First-principles data

Q: What does PBE+U give for V2FeCd2O8 [Cmce, #64]?
A: The largest spin moment on one atom is 3.740 μB.